First-principles data

1. TaNbMoMn [F-43m, cubic], (110) face, 6.6 Å thick film: r²SCAN surface energy 2.52 J/m²